Relaxed structures from a DFT study of these cases:
- an O vacancy with added NH near the interface of amorphous SiO2 on amorphous InGaZnO4
- an O vacancy near the interface of amorphous SiO2 on amorphous InGaZnO4

They can include metastable forms and reference structures, such as a clean host or a free molecule. Learned potentials proposed many of the starting structures, and made any amorphous part.

A periodic cell (Ga20HIn20NO149Si35Zn20, charge +1, net moment 1 μB), relaxed in r2SCAN:
246
Lattice="11 0 0 0 11 0 0 0 26.3236" pbc="T T T"
Si 9.333 10.085 0.11
O 4.749 10.28 0.111
O 7.638 9.96 0.171
O 6.74 1.891 0.389
O 9.769 0.553 0.475
O 1.565 7.466 0.5
Zn 8.854 2.159 0.612
O 4.661 3.738 0.576
Zn 0.454 5.783 0.601
Ga 6.306 0.158 0.723
O 2.178 2.499 0.741
O 2.085 10.409 0.809
In 5.415 5.796 0.893
O 9.542 6.023 0.987
O 6.618 7.494 1.162
O 10.016 9.036 1.177
In 8.619 7.581 1.861
Ga 0.965 8.726 1.866
Zn 3.037 3.87 1.973
In 1.926 0.996 2.198
O 9.091 3.217 2.209
O 1.097 4.722 2.204
O 6.114 10.799 2.494
Zn 4.679 9.375 2.635
O 4.351 5.399 2.666
O 2.781 8.453 2.792
Ga 10.74 3.59 2.874
O 0.047 7.459 3.051
O 6.074 2.831 3.171
O 0.782 10.226 3.154
O 3.56 10.937 3.291
O 0.51 2.004 3.365
Zn 7.921 2.432 3.487
O 3.204 2.547 3.463
Zn 3.746 7 3.709
O 8.213 8.529 3.673
Ga 5.605 4.502 3.757
O 7.062 5.624 3.914
Zn 0.869 5.898 3.9
Zn 7.449 10.271 3.854
In 5.077 1.207 3.999
Ga 2.325 9.819 4.114
O 5.207 8.238 4.214
O 8.625 0.784 4.251
O 10.419 4.5 4.52
In 10.709 0.568 4.678
In 10.043 8.173 4.725
O 2.51 6.134 4.922
Zn 6.891 7.401 4.851
Ga 2.617 2.207 5.184
In 8.444 4.897 5.339
O 6.219 10.901 5.281
O 1.823 0.556 5.412
O 4.83 4.558 5.428
O 7.353 3.107 5.604
O 2.785 9.014 5.668
O 8.714 6.913 5.823
O 10.665 9.784 5.778
O 4.326 1.894 5.949
Zn 5.074 9.341 5.929
O 0.314 6.96 6.02
O 10.158 1.813 6.329
O 1.92 3.56 6.292
Zn 10.912 3.6 6.306
Ga 3.228 4.959 6.258
In 7.963 1.164 6.366
Ga 2.022 7.513 6.44
Ga 5.681 3.462 6.71
O 6.257 7.935 6.867
In 2.082 10.466 7.243
O 9.473 4.72 7.299
O 3.251 6.427 7.395
Ga 10.074 6.583 7.354
O 8.263 10.405 7.451
O 6.215 1.804 7.65
O 6.582 4.904 7.646
Zn 10.114 9.704 7.649
O 4.303 10.142 7.585
Ga 4.573 0.96 7.708
O 4.065 3.924 7.903
Ga 7.544 8.759 7.906
Zn 5.301 6.624 8.027
O 1.602 8.559 8.057
O 2.806 1.263 8.259
Zn 10.421 1.588 8.329
O 9.229 7.969 8.307
O 0.39 10.927 8.437
O 8.57 2.206 8.495
Ga 2.481 3.05 8.46
Ga 7.968 4.001 8.528
O 0.406 6.091 8.695
O 0.624 3.184 8.772
In 2.254 7.035 9.375
Ga 6.901 1.459 9.46
H 9.003 6.079 9.463
O 4.364 7.649 9.482
Ga 10.883 4.623 9.637
O 6.872 9.117 9.594
O 5.097 0.722 9.717
In 4.803 9.621 9.771
O 6.75 3.313 9.939
Zn 4.957 4.199 9.863
O 8.919 5.182 9.857
Zn 0.941 9.776 10.041
O 3.232 3.115 10.259
O 3.316 5.666 10.595
O 6.111 5.912 10.58
O 2.857 10.165 10.73
O 10.288 10.48 10.782
In 3.159 1.179 10.926
In 8.396 9.604 10.938
O 7.701 0.707 10.957
O 1.343 8.097 11.059
O 0.497 5.015 11.314
Ga 4.656 6.758 11.324
O 9.731 2.698 11.365
Ga 7.726 5.954 11.432
Zn 2.347 4.283 11.536
N 8.951 7.423 11.496
Ga 10.524 1.041 11.749
O 1.248 1.701 11.892
In 7.706 2.705 11.87
O 4.73 8.524 12.04
O 5.662 2.554 12.344
In 0.09 6.976 12.303
Zn 10.557 3.933 12.655
O 7.584 4.673 12.703
In 2.66 8.996 12.726
O 7.561 9.446 12.884
O 3.558 1.122 13.016
O 4.473 5.744 13.098
O 9.882 0.148 13.323
O 2.11 6.929 13.385
Si 5.057 1.546 13.508
O 2.349 4.216 13.467
Ga 5.705 9.207 13.545
O 5.891 0.144 13.591
Zn 7.862 0.252 13.633
O 10.186 5.599 13.656
O 10.372 8.49 13.651
O 1.329 10.273 13.716
In 5.837 4.24 13.926
Si 3.016 5.67 13.91
Zn 8.513 8.061 13.851
In 1.848 2.034 13.951
O 8.159 2.132 14.007
O 10.796 2.712 14.122
Si 10.791 10.004 14.086
O 6.575 7.772 14.457
O 4.022 9.244 14.502
O 5.028 2.518 14.773
Si 9.408 2.588 14.969
Si 9.716 5.498 15.202
O 8.594 6.691 15.444
O 9.038 4.072 15.514
O 3.334 5.686 15.497
O 6.306 5.293 15.56
O 10.287 10.106 15.637
Si 6.923 6.729 15.671
O 2.068 2.048 15.925
Si 4.005 9.72 16.077
O 9.652 1.6 16.216
O 10.985 5.723 16.152
O 5.341 10.613 16.246
O 2.693 10.552 16.488
O 7.848 10.778 16.484
Si 9.446 0.055 16.644
O 4.361 3.777 17.038
Si 3.523 5.135 17.02
Si 2.428 1.048 17.109
O 6.587 7.394 17.093
O 4.171 8.486 17.091
Si 6.455 0.206 17.239
O 6.273 1.808 17.367
O 2.031 4.923 17.633
Si 0.529 5.518 17.652
Si 4.929 2.56 17.913
Si 5.182 7.521 17.902
O 3.75 1.453 17.973
O 4.361 6.14 17.982
O 1.222 1.004 18.181
O 9.912 10.779 18.153
O 0.546 7.002 18.304
O 10.53 4.556 18.493
O 6.382 10.559 18.723
Si 10.896 0.732 19.031
O 10.026 2.073 19.3
O 5.66 8.104 19.343
O 5.335 3.12 19.385
O 2.578 8.111 19.634
Si 1.131 7.385 19.747
Si 10.308 3.584 19.768
Si 5.811 9.631 19.913
O 0.289 0.035 20.422
O 3.109 4.019 20.414
O 4.295 9.992 20.371
O 0.134 8.402 20.513
Si 4.692 3.871 20.646
O 1.317 6.03 20.598
O 0.641 3.513 20.668
O 9.101 4.134 20.722
O 5.246 5.385 20.849
Si 3.302 8.834 20.901
Si 1.763 4.566 21.089
O 6.698 9.783 21.249
Si 0.581 9.74 21.326
O 2.141 9.576 21.746
O 4.039 7.672 21.778
O 4.966 3.028 21.999
Si 5.007 6.411 22.076
Si 8.822 3.963 22.305
O 6.478 6.952 22.433
O 7.541 3.026 22.553
O 1.927 4.67 22.688
O 10.774 9.874 22.696
Si 6.707 10.366 22.781
O 6.036 0.836 22.858
O 8.893 8.042 22.866
Si 6.094 2.433 22.984
O 10.165 3.419 23.019
O 8.538 5.402 23.075
O 8.28 10.599 23.136
Si 7.847 6.884 23.243
O 4.377 5.547 23.326
Si 9.411 9.491 23.419
O 6.022 9.373 23.837
Si 2.925 5.04 23.886
O 5.756 2.883 24.51
Si 10.586 3.421 24.589
O 2.357 6.338 24.693
O 0.753 2.331 24.835
O 2.978 3.691 24.804
O 7.569 6.936 24.853
O 9.72 9.443 24.998
O 2.847 9.076 25.073
O 3.01 0.911 25.15
O 10.923 4.91 25.189
O 9.149 3.154 25.337
Si 2.262 2.359 25.441
In 8.72 5.258 25.611
In 6.171 8.458 25.629
Si 2.757 7.556 25.682
Si 3.156 10.457 25.906
Si 5.957 3.204 26.078
O 4.312 7.258 26.157
O 6.889 4.544 26.299

A periodic cell (Ga20HIn20NO149Si35Zn20, charge +2), relaxed in r2SCAN:
246
Lattice="11 0 0 0 11 0 0 0 26.3236" pbc="T T T"
Si 9.332 10.083 0.107
O 4.743 10.279 0.102
O 7.64 9.971 0.196
O 6.74 1.893 0.426
O 9.796 0.547 0.468
Zn 8.86 2.138 0.524
Zn 0.464 5.805 0.533
O 1.573 7.477 0.506
O 4.664 3.74 0.585
Ga 6.286 0.152 0.724
O 2.164 2.489 0.72
O 2.084 10.395 0.807
In 5.422 5.799 0.917
O 9.557 6.03 0.979
O 6.63 7.492 1.16
O 10.02 9.04 1.175
Zn 3.03 3.869 1.932
In 8.623 7.586 1.856
Ga 0.946 8.75 1.853
O 9.094 3.242 2.105
O 1.102 4.74 2.144
In 1.897 0.996 2.179
O 6.061 10.815 2.502
O 4.308 5.419 2.672
Zn 4.624 9.394 2.661
Ga 10.737 3.615 2.788
O 2.749 8.469 2.827
O 0.012 7.494 3.061
O 0.743 10.254 3.137
O 6.052 2.863 3.232
O 0.477 2.033 3.333
Zn 7.892 2.434 3.308
O 3.512 10.945 3.325
O 3.173 2.559 3.438
O 8.177 8.572 3.649
Zn 3.702 7.009 3.737
Ga 5.543 4.533 3.788
Zn 0.871 5.921 3.804
Zn 7.415 10.304 3.847
O 6.997 5.67 3.854
In 5.03 1.224 4
Ga 2.258 9.84 4.137
O 8.559 0.862 4.211
O 5.16 8.258 4.27
O 10.406 4.533 4.429
In 10.644 0.625 4.645
In 9.987 8.192 4.733
O 2.425 6.171 4.933
Zn 6.849 7.442 4.867
Ga 2.563 2.223 5.153
In 8.454 4.96 5.186
O 6.197 10.935 5.29
O 1.74 0.583 5.398
O 4.76 4.622 5.457
O 7.316 3.244 5.716
O 2.665 9.035 5.712
O 10.585 9.849 5.741
O 8.602 6.958 5.787
O 4.26 1.908 5.918
Zn 5.044 9.349 5.974
O 0.192 7.042 6.094
Zn 10.871 3.634 6.229
In 7.851 1.247 6.324
O 10.071 1.861 6.325
O 1.846 3.564 6.267
Ga 3.138 4.995 6.288
Ga 1.906 7.534 6.464
Ga 5.628 3.56 6.743
O 6.226 7.975 6.951
O 9.48 4.809 7.156
In 1.995 10.503 7.237
O 2.985 6.41 7.449
Ga 10.005 6.659 7.469
O 8.188 10.543 7.458
Zn 10.035 9.819 7.587
O 4.261 10.186 7.577
Ga 4.482 1.016 7.675
O 6.099 1.901 7.667
O 6.533 4.949 7.732
O 3.924 3.913 7.882
Ga 7.497 8.897 7.908
O 2.703 1.27 8.188
O 9.196 8.142 8.247
O 1.534 8.664 8.185
Zn 10.29 1.666 8.343
Ga 8.097 4.099 8.265
Ga 2.297 3.03 8.418
Zn 5.651 6.669 8.389
O 0.264 0.008 8.462
O 8.436 2.291 8.492
O 0.472 3.255 8.764
O 0.299 6.17 8.799
In 2.241 6.994 9.383
Ga 6.778 1.625 9.465
O 4.314 7.662 9.506
O 6.827 9.147 9.612
O 5.002 0.782 9.721
Ga 10.715 4.69 9.686
In 4.752 9.654 9.73
Zn 4.648 4.152 9.755
O 8.848 4.894 9.812
Zn 0.929 9.678 9.966
O 6.455 3.412 10.065
O 3.02 3.049 10.23
O 6.202 6.163 10.449
O 3.371 5.585 10.597
O 2.83 10.158 10.726
O 7.643 0.676 10.803
H 8.757 7.02 10.76
O 10.378 10.446 10.849
Ga 7.343 4.865 10.925
In 8.397 9.666 10.926
In 3.167 1.158 11.009
O 1.389 8.051 11.09
Ga 4.687 6.746 11.331
O 0.42 4.957 11.37
Zn 2.25 4.256 11.534
N 9.153 7.628 11.478
O 9.697 2.472 11.557
Ga 10.64 0.912 11.949
O 1.301 1.679 12.029
O 4.718 8.498 12.063
In 7.741 2.241 12.195
O 5.664 2.315 12.406
In 0.143 6.938 12.37
O 7.549 4.356 12.644
Zn 10.426 3.873 12.686
In 2.688 8.977 12.733
O 7.549 9.476 12.892
O 3.554 0.935 13.115
O 4.535 5.678 13.069
O 2.164 6.86 13.38
Zn 8.47 7.792 13.392
O 9.855 10.976 13.431
O 2.413 4.163 13.466
Si 5.038 1.392 13.61
Ga 5.727 9.098 13.56
O 10.101 5.539 13.654
O 1.304 10.129 13.742
O 5.93 0.04 13.799
O 10.347 8.326 13.802
Si 3.083 5.615 13.903
In 1.909 2.07 14.043
In 5.841 4.151 13.953
O 10.798 2.652 14.164
Si 10.791 9.831 14.187
Zn 7.894 10.986 14.193
O 8.176 1.943 14.268
O 6.676 7.609 14.293
O 4.071 9.135 14.552
O 4.959 2.462 14.798
Si 9.473 2.523 15.105
Si 9.731 5.462 15.243
O 6.361 5.232 15.546
O 3.422 5.618 15.483
O 8.634 6.628 15.531
O 9.083 4.017 15.583
Si 6.987 6.677 15.618
O 10.376 10.033 15.757
O 2.052 2.059 16.02
O 0.062 5.667 16.113
Si 4.023 9.658 16.111
O 9.79 1.548 16.346
O 5.39 10.503 16.32
O 2.734 10.557 16.439
O 7.909 10.78 16.416
Si 9.53 10.998 16.73
O 6.538 7.455 16.949
Si 3.583 5.091 17.023
O 4.396 3.716 17.058
Si 2.438 1.002 17.154
O 4.106 8.452 17.166
Si 6.506 0.154 17.262
O 6.284 1.749 17.374
O 2.088 4.922 17.629
Si 0.578 5.5 17.634
Si 5.205 7.499 17.877
O 3.762 1.403 18.016
Si 4.947 2.506 17.95
O 4.449 6.085 17.968
O 1.229 0.867 18.214
O 0.571 6.986 18.281
O 9.876 10.725 18.264
O 10.578 4.532 18.466
O 6.529 10.508 18.738
Si 10.901 0.695 19.097
O 10.064 2.062 19.299
O 5.755 8.058 19.302
O 5.359 3.066 19.415
O 2.611 8.087 19.606
Si 1.158 7.376 19.725
Si 10.34 3.579 19.755
Si 5.892 9.576 19.902
O 4.362 9.946 20.304
O 3.136 4.016 20.416
O 0.283 0.046 20.51
O 0.178 8.409 20.492
O 1.336 6.024 20.582
O 0.668 3.508 20.659
Si 4.714 3.841 20.666
O 9.119 4.135 20.689
O 5.29 5.348 20.861
Si 3.348 8.816 20.86
Si 1.785 4.566 21.084
Si 0.63 9.719 21.349
O 6.739 9.739 21.257
O 4.072 7.652 21.742
O 2.205 9.579 21.71
O 4.963 3.002 22.026
Si 5.032 6.392 22.069
Si 8.83 3.965 22.271
O 6.493 6.952 22.433
O 7.547 3.031 22.526
O 1.939 4.678 22.685
O 10.857 9.792 22.745
Si 6.767 10.356 22.775
O 6.089 0.822 22.851
O 8.916 8.026 22.859
Si 6.118 2.42 22.986
O 10.179 3.416 22.976
O 8.549 5.395 23.052
O 8.349 10.594 23.094
Si 7.864 6.875 23.234
O 4.389 5.548 23.328
Si 9.45 9.465 23.414
O 6.09 9.378 23.849
Si 2.941 5.033 23.885
O 5.791 2.862 24.521
Si 10.587 3.425 24.544
O 2.37 6.314 24.72
O 0.749 2.335 24.809
O 2.991 3.674 24.791
O 7.585 6.923 24.846
O 9.703 9.425 25.003
O 2.996 0.897 25.137
O 2.852 9.065 25.065
O 10.911 4.913 25.157
O 9.14 3.156 25.279
Si 2.256 2.349 25.419
In 8.718 5.253 25.609
In 6.188 8.444 25.627
Si 2.77 7.551 25.688
Si 3.151 10.447 25.895
Si 5.962 3.204 26.088
O 4.322 7.261 26.171
O 6.894 4.542 26.318

A periodic cell (Ga20HIn20NO149Si35Zn20, charge +2), relaxed in r2SCAN:
246
Lattice="11 0 0 0 11 0 0 0 26.3236" pbc="T T T"
Si 9.331 10.101 0.11
O 7.637 9.968 0.175
O 4.723 10.273 0.177
O 6.736 1.899 0.396
O 9.76 0.561 0.525
O 1.569 7.465 0.505
Zn 8.845 2.17 0.617
O 4.662 3.747 0.589
Zn 0.46 5.789 0.581
Ga 6.304 0.164 0.723
O 2.172 2.498 0.751
O 2.05 10.396 0.819
In 5.422 5.801 0.896
O 9.549 6.021 0.997
O 6.621 7.503 1.174
O 10.021 9.041 1.164
Ga 0.96 8.754 1.841
In 8.624 7.589 1.857
Zn 3.049 3.874 1.962
In 1.913 1.004 2.201
O 9.101 3.233 2.213
O 1.109 4.737 2.199
O 6.115 10.831 2.504
Zn 4.666 9.404 2.589
O 4.355 5.417 2.674
O 2.775 8.467 2.79
Ga 10.749 3.616 2.872
O 0.049 7.491 3.054
O 6.082 2.857 3.192
O 0.775 10.248 3.168
O 3.549 10.954 3.297
O 0.524 2.038 3.385
Zn 7.923 2.452 3.477
O 3.222 2.569 3.471
Zn 3.751 7.02 3.698
O 8.215 8.549 3.673
Ga 5.604 4.528 3.768
Zn 7.452 10.293 3.845
O 7.065 5.649 3.921
Zn 0.892 5.929 3.859
In 5.072 1.228 3.991
Ga 2.324 9.816 4.104
O 5.199 8.277 4.198
O 8.624 0.812 4.259
O 10.428 4.538 4.518
In 10.712 0.595 4.676
In 10.046 8.194 4.728
Zn 6.883 7.428 4.83
O 2.503 6.173 4.925
Ga 2.623 2.235 5.184
In 8.454 4.928 5.335
O 6.228 10.932 5.285
O 1.817 0.596 5.433
O 4.834 4.597 5.444
O 7.355 3.146 5.632
O 2.763 9.043 5.683
O 8.71 6.943 5.84
O 10.636 9.821 5.781
Zn 5.074 9.364 5.909
O 4.333 1.917 5.963
O 0.305 7.01 6.056
O 10.15 1.858 6.325
O 1.929 3.585 6.301
Zn 10.923 3.646 6.288
Ga 3.222 4.992 6.253
In 7.944 1.189 6.355
Ga 2.013 7.54 6.448
Ga 5.686 3.494 6.721
O 6.246 7.948 6.844
In 2.105 10.506 7.239
O 9.471 4.747 7.311
O 3.222 6.451 7.405
Ga 10.059 6.62 7.377
O 8.239 10.457 7.484
Zn 10.098 9.766 7.641
O 4.318 10.162 7.574
Ga 4.604 0.978 7.701
O 6.231 1.839 7.675
O 6.575 4.926 7.691
O 4.074 3.956 7.915
Ga 7.538 8.78 7.864
Zn 5.312 6.633 8.033
O 1.609 8.62 8.114
O 2.844 1.278 8.308
Zn 10.439 1.647 8.298
O 9.23 8.034 8.309
O 0.397 10.986 8.425
O 8.594 2.226 8.523
Ga 2.503 3.076 8.471
Ga 7.985 4.024 8.535
O 0.38 6.129 8.723
O 0.649 3.213 8.779
In 2.245 7.034 9.382
Ga 6.938 1.456 9.485
H 9.026 6.101 9.532
O 4.365 7.643 9.479
O 6.869 9.089 9.565
O 5.15 0.7 9.733
Ga 10.89 4.638 9.655
Zn 4.993 4.208 9.846
In 4.811 9.608 9.753
O 8.926 5.193 9.891
O 6.786 3.309 9.962
Zn 0.977 9.736 9.957
O 3.273 3.124 10.272
O 3.289 5.683 10.596
O 6.08 5.89 10.589
O 2.86 10.146 10.7
O 10.313 10.428 10.697
In 8.449 9.499 10.84
In 3.187 1.166 10.868
O 7.785 0.693 10.99
O 1.312 8.117 11.082
O 0.53 5.019 11.316
Ga 4.632 6.751 11.334
O 9.795 2.703 11.364
Ga 7.689 5.964 11.444
Zn 2.396 4.277 11.559
Ga 10.516 1.006 11.658
N 8.868 7.419 11.665
O 1.261 1.609 11.849
In 7.774 2.765 11.87
O 4.71 8.515 12.05
O 5.723 2.487 12.329
In 0.114 6.951 12.353
Zn 10.764 3.858 12.699
O 7.551 4.68 12.723
In 2.643 9.017 12.725
O 7.556 9.433 12.787
O 3.615 1.029 12.966
O 4.447 5.718 13.09
O 9.85 0.067 13.213
Zn 7.878 0.233 13.432
O 2.117 6.951 13.392
Si 5.093 1.496 13.479
O 2.291 4.224 13.466
O 5.943 0.09 13.617
O 10.259 5.521 13.648
Zn 8.518 7.926 13.616
Ga 5.673 9.167 13.565
O 10.433 8.467 13.704
O 1.307 10.363 13.744
In 1.799 1.705 13.931
In 5.815 4.241 13.925
Si 2.987 5.655 13.913
O 8.175 2.058 13.969
O 10.812 2.575 14.128
Si 10.762 9.993 14.093
O 6.598 7.79 14.426
O 3.99 9.262 14.506
O 5.052 2.484 14.731
Si 9.408 2.534 14.958
Si 9.725 5.461 15.173
O 8.603 6.663 15.344
O 9.027 4.033 15.438
O 6.295 5.314 15.537
O 3.329 5.683 15.492
Si 6.948 6.74 15.638
O 10.252 10.162 15.618
O 2.162 1.988 15.862
Si 3.989 9.701 16.101
O 10.956 5.68 16.166
O 9.588 1.604 16.252
O 5.309 10.616 16.256
O 2.669 10.506 16.539
O 7.818 10.749 16.538
Si 9.403 0.053 16.673
O 4.347 3.754 17.011
Si 3.524 5.126 17.015
Si 2.43 1.029 17.112
O 6.619 7.393 17.067
O 4.189 8.445 17.073
Si 6.425 0.199 17.262
O 6.249 1.805 17.364
O 2.033 4.928 17.632
Si 0.518 5.492 17.663
Si 4.911 2.558 17.921
Si 5.214 7.495 17.891
O 3.732 1.447 17.992
O 4.399 6.109 17.968
O 1.178 1.065 18.122
O 9.918 10.761 18.161
O 0.51 6.975 18.312
O 10.539 4.508 18.499
O 6.33 10.57 18.748
Si 10.898 0.731 19.026
O 10.008 2.046 19.337
O 5.676 8.089 19.329
O 5.313 3.132 19.384
O 2.548 8.059 19.65
Si 10.31 3.559 19.79
Si 1.084 7.363 19.761
Si 5.781 9.612 19.923
O 0.369 0.025 20.386
O 3.107 4.08 20.414
O 4.256 9.946 20.365
O 0.098 8.404 20.508
O 1.236 6.014 20.629
O 0.65 3.48 20.682
Si 4.685 3.884 20.652
O 9.105 4.132 20.733
O 5.286 5.377 20.87
Si 3.275 8.787 20.911
Si 1.744 4.565 21.104
Si 0.576 9.733 21.318
O 6.657 9.767 21.267
O 4.034 7.64 21.785
O 2.12 9.519 21.771
O 4.938 3.026 22
Si 5.018 6.397 22.095
Si 8.812 3.964 22.312
O 6.476 6.965 22.471
O 7.518 3.043 22.559
O 1.923 4.66 22.703
O 10.741 9.923 22.663
Si 6.673 10.369 22.79
O 6.013 0.844 22.853
O 8.898 8.053 22.88
Si 6.072 2.439 22.982
O 10.151 3.406 23.027
O 8.543 5.406 23.087
O 8.245 10.602 23.145
O 4.383 5.53 23.341
Si 7.858 6.891 23.255
Si 9.398 9.516 23.412
Si 2.929 5.027 23.895
O 5.98 9.4 23.866
O 5.738 2.881 24.515
Si 10.582 3.412 24.591
O 2.362 6.324 24.709
O 0.746 2.322 24.846
O 2.975 3.679 24.816
O 7.59 6.948 24.87
O 9.731 9.494 24.989
O 2.848 9.071 25.085
O 3.004 0.9 25.175
O 10.919 4.904 25.189
O 9.146 3.153 25.347
Si 2.256 2.352 25.449
In 8.723 5.259 25.614
In 6.177 8.451 25.63
Si 2.762 7.548 25.687
Si 3.141 10.446 25.926
Si 5.95 3.209 26.078
O 4.317 7.259 26.166
O 6.887 4.548 26.295

A periodic cell (Ga20HIn20NO149Si35Zn20, charge +3, net moment 1 μB), relaxed in r2SCAN:
246
Lattice="11 0 0 0 11 0 0 0 26.3236" pbc="T T T"
Si 9.319 10.076 0.089
O 7.63 9.956 0.152
O 4.71 10.245 0.202
O 6.734 1.878 0.402
O 9.746 0.54 0.528
O 1.561 7.446 0.516
Zn 8.83 2.149 0.628
O 4.664 3.736 0.589
Zn 0.459 5.771 0.581
Ga 6.295 0.142 0.723
O 2.167 2.486 0.743
O 2.034 10.377 0.818
In 5.427 5.785 0.896
O 9.542 5.986 0.998
O 6.634 7.482 1.173
O 10.005 9.027 1.156
Ga 0.958 8.738 1.85
In 8.632 7.564 1.873
Zn 3.044 3.86 1.954
In 1.895 0.993 2.191
O 9.075 3.185 2.231
O 1.093 4.719 2.199
O 6.112 10.807 2.507
Zn 4.635 9.395 2.571
O 4.349 5.411 2.672
O 2.753 8.457 2.805
Ga 10.731 3.605 2.876
O 0.016 7.472 3.055
O 6.059 2.851 3.178
O 0.756 10.236 3.161
O 3.533 10.94 3.284
O 0.494 2.018 3.381
Zn 7.892 2.437 3.519
O 3.195 2.549 3.457
Zn 3.734 7.007 3.697
O 8.208 8.519 3.699
Ga 5.587 4.519 3.772
O 7.051 5.644 3.949
Zn 0.878 5.912 3.864
Zn 7.418 10.255 3.87
In 5.052 1.214 3.974
Ga 2.302 9.824 4.118
O 5.186 8.269 4.202
O 8.586 0.779 4.282
O 10.392 4.523 4.509
In 10.69 0.566 4.666
In 10.031 8.156 4.753
O 2.493 6.159 4.927
Zn 6.859 7.417 4.851
Ga 2.598 2.219 5.171
O 6.185 10.893 5.282
O 1.807 0.566 5.416
O 4.814 4.58 5.444
In 8.422 4.916 5.363
O 7.329 3.111 5.6
O 2.778 9.027 5.683
O 10.704 9.778 5.772
O 4.311 1.903 5.939
O 8.703 6.943 5.926
Zn 4.997 9.333 5.907
O 0.3 6.971 6.057
O 1.898 3.564 6.285
Zn 10.899 3.585 6.265
Ga 3.202 4.973 6.261
In 7.946 1.206 6.396
O 10.14 1.789 6.351
Ga 2.006 7.527 6.452
Ga 5.66 3.465 6.71
O 6.207 7.926 6.873
In 2.062 10.487 7.243
O 9.471 4.669 7.259
O 3.204 6.431 7.417
Ga 10.077 6.485 7.364
O 8.26 10.362 7.351
Zn 10.11 9.853 7.594
O 4.308 10.157 7.577
Ga 4.539 0.98 7.678
O 6.183 1.799 7.664
O 6.567 4.87 7.678
O 4.027 3.924 7.896
Ga 7.425 8.837 7.882
Zn 5.341 6.581 8.097
O 1.582 8.603 8.096
O 2.785 1.272 8.268
O 9.21 7.985 8.336
Zn 10.409 1.671 8.37
O 8.513 2.167 8.513
Ga 2.432 3.067 8.464
O 0.374 10.986 8.47
Ga 7.957 3.996 8.595
O 0.344 6.14 8.748
O 0.593 3.24 8.796
H 9.329 7.808 9.292
In 2.244 7.016 9.373
Ga 6.832 1.457 9.493
O 4.349 7.671 9.476
O 6.867 9.198 9.588
Ga 10.757 4.659 9.673
O 5.056 0.718 9.753
Zn 4.906 4.226 9.811
In 4.765 9.632 9.785
O 8.912 4.952 9.881
O 6.649 3.27 10.001
Zn 0.941 9.74 10.02
O 3.203 3.108 10.257
O 6.141 5.963 10.46
O 3.363 5.653 10.566
O 2.832 10.153 10.738
O 10.277 10.456 10.76
In 3.112 1.169 10.891
O 7.648 0.736 11.016
In 8.355 9.657 11.002
O 1.354 8.084 11.061
Ga 7.856 5.92 11.15
O 0.505 5.022 11.323
Ga 4.7 6.775 11.281
N 9.027 7.446 11.299
O 9.791 2.648 11.39
Zn 2.341 4.306 11.511
Ga 10.548 0.998 11.757
In 7.783 2.763 11.844
O 1.261 1.654 11.906
O 4.749 8.529 12.047
In 0.078 6.965 12.288
O 5.714 2.634 12.518
O 7.627 4.756 12.574
Zn 10.584 3.936 12.663
In 2.661 8.963 12.741
O 7.554 9.421 12.927
O 3.582 1.135 12.998
O 4.487 5.779 13.064
O 9.88 0.119 13.312
O 2.385 4.199 13.443
O 2.115 6.909 13.387
Si 5.055 1.491 13.521
O 5.905 0.136 13.649
O 10.353 8.474 13.623
Ga 5.703 9.163 13.588
Zn 7.88 0.257 13.662
O 10.172 5.602 13.656
O 1.327 10.248 13.723
In 5.958 4.438 13.824
In 1.831 2.032 13.933
Si 3.032 5.655 13.9
O 8.177 2.148 13.974
Zn 8.518 8.087 13.977
O 10.814 2.719 14.145
Si 10.789 9.975 14.087
O 4.018 9.229 14.517
O 6.59 7.782 14.556
O 5.099 2.631 14.698
Si 9.409 2.586 14.97
Si 9.739 5.488 15.214
O 9.032 4.069 15.506
O 3.389 5.641 15.476
O 8.624 6.684 15.499
O 6.342 5.277 15.577
O 10.251 10.07 15.623
O 2.33 1.98 15.846
Si 6.958 6.716 15.75
O 0.023 5.677 16.143
Si 4.002 9.665 16.112
O 9.633 1.57 16.191
O 5.318 10.596 16.264
O 7.831 10.747 16.487
Si 9.43 0.029 16.645
O 2.689 10.476 16.563
O 4.398 3.707 16.995
Si 3.55 5.075 17.002
Si 2.469 1.009 17.11
O 4.211 8.41 17.084
O 6.623 7.325 17.187
Si 6.445 0.161 17.267
O 6.259 1.766 17.378
O 2.056 4.85 17.595
Si 0.564 5.475 17.651
O 1.165 1.085 18.049
O 3.747 1.422 18.034
Si 4.931 2.527 17.955
O 4.379 6.065 17.987
Si 5.188 7.457 17.952
O 9.915 10.77 18.145
O 0.603 6.962 18.287
O 10.556 4.528 18.494
O 6.371 10.505 18.74
Si 10.911 0.744 18.992
O 10.023 2.059 19.309
O 5.332 3.134 19.399
O 5.63 8.063 19.389
Si 1.132 7.365 19.749
O 2.593 8.067 19.662
Si 10.315 3.569 19.78
Si 5.79 9.596 19.945
O 0.405 0.033 20.34
O 3.104 4.052 20.408
O 4.276 9.97 20.396
O 0.126 8.408 20.467
O 1.269 6.02 20.627
O 0.643 3.492 20.687
Si 4.681 3.885 20.662
O 9.103 4.127 20.726
O 5.257 5.388 20.876
Si 3.292 8.806 20.934
Si 1.752 4.563 21.104
Si 0.583 9.742 21.284
O 6.677 9.753 21.28
O 4.036 7.66 21.825
O 2.117 9.533 21.771
O 4.935 3.032 22.011
Si 5.013 6.406 22.108
Si 8.809 3.954 22.304
O 6.482 6.957 22.468
O 7.515 3.035 22.557
O 10.716 9.938 22.61
O 1.934 4.654 22.703
O 6.005 0.836 22.845
Si 6.666 10.362 22.801
O 8.905 8.047 22.875
Si 6.07 2.43 22.982
O 10.139 3.384 23.028
O 8.548 5.395 23.092
Si 7.865 6.884 23.249
O 8.233 10.595 23.174
O 4.389 5.534 23.359
Si 9.401 9.515 23.394
Si 2.938 5.012 23.899
O 5.961 9.396 23.875
O 5.746 2.863 24.519
Si 10.589 3.385 24.583
O 2.357 6.29 24.735
O 0.756 2.303 24.834
O 2.988 3.656 24.809
O 7.596 6.941 24.866
O 9.758 9.496 24.972
O 2.842 9.047 25.092
O 3.01 0.877 25.18
O 10.908 4.887 25.18
Si 2.265 2.331 25.442
O 9.168 3.128 25.374
In 8.717 5.248 25.597
In 6.172 8.43 25.627
Si 2.758 7.527 25.698
Si 3.132 10.422 25.93
Si 5.951 3.192 26.08
O 4.315 7.245 26.18
O 6.896 4.526 26.301
